DFT results

vdW-DF2 run on Nb2Ru(11-20) (P-3m1), 4.5 Å film (remark: doubtful: it includes the strain energy of another functional's geometry) finished: surface formation energy = 1.92 J/m²
DFT (PBEsol) run on LaRu2GeN (Cmcm), neutral Ru vacancy, 30-atom cell, from the pure elements finished: formation enthalpy = 1.54 eV
PBEsol+DMFT run on CuO2Br, thin (11-20)-oriented layer, about 9 Å thick (on the ordered crystal's own axes), with Ag for the outermost Cu finished: largest long-lived d-shell local moment in the paramagnetic state = 0.632 Bohr magnetons, max. d-shell μ_inst = 0.957 Bohr magnetons, quasiparticle mass renormalization = 1.829
HSE06 hybrid DFT run on CeY2In3 (P4/mmm) (remark: doubtful) finished: volume = 27.4 Å^3/atom
OFR2 run on SrPd2InSi(100) (P4/nmm), 8.7 Å film finished: work function = 3.55 eV
DFT (PBEsol) run on K3Ta2FeO9 (P-3m1) finished: average DOS within approximately ±0.4 eV of the Fermi level = 0.228 states/eV per atom, spin polarisation in the vicinity of the Fermi level = -51.71 %, maximum spin magnetic moment on a single atom = 2.088 Bohr magnetons
SevenNet-l3i5 (machine-learned potential) run on Mg2Zn8Se2Te5S3 (Pm) finished: bulk modulus K = 50 GPa
mBEEF run on BiGaO3(001) (P21/c), 11.3 Å film finished: ionization potential (IP) = 6.13 eV
DFT (PBEsol) run on tetragonal diiron boride(101) (I4/mcm), 6.4 Å film finished: work function = 4.41 eV [measured: Fe2B (I4/mcm): work function = 3.3 eV]
HSE06 hybrid DFT run on CaMg14Zr (P-6m2), neutral Zr antisite on the Mg site (Zr_Mg) (next to 10 Mg and 2 Zr), 32-atom cell, from the pure elements (remark: doubtful: it includes the strain energy of another functional's geometry) finished: formation enthalpy = 0.55 eV
r2SCAN meta-GGA run on CaRuGa2(001) (Pnma), 8.8 Å film finished: average DOS within approximately ±0.2 eV of the Fermi level = 0.550 states/eV per atom
PET-OMat-S (machine-learned potential) run on MnTe (I-4m2), Sb substituting for Te, 1 in 16 (remark: doubtful) finished: energy of substitution = 1.14 eV
vdW-DF3-opt1 run on La2RuNi3Si4 (P-4m2) finished: average DOS within approximately ±0.4 eV of the Fermi level = 0.501 states/eV per atom
PET-OMat-S (machine-learned potential) run on Cd6S2SeTe3 (Cm) finished: volume = 31.6 Å^3/atom
r2SCAN meta-GGA run on Sr2SnO4 (strontium orthostannate) (P42/ncm), Ru substitutional on Sn (Ru_Sn), 1 in 4 finished: a-axis length = 5.745 Å, lattice constant c = 12.44 Å, average nearest-neighbor distance at the 6-coordinate dopant site = 2.006 Å, ΔV/V (per-atom volumes) = -1.485 %
TM run on Ni3Al (trinickel aluminide) (P63/mmc), neutral Al antisite on the Ni site (Al_Ni), 24-atom cell, Ni-rich (remark: doubtful: it includes the strain energy of another functional's geometry) finished: formation enthalpy = 0.77 eV